First-principles data

Crystal  Space group  Functional  Remark  Energy of mixing from Cd2Hg2SeS2Te and Zn2Hg2SeS2Te in the Pm structure [meV/atom]
ZnCdHg2SeS2Te  Pm  WC  doubtful: it includes the strain energy of another functional's geometry  1.860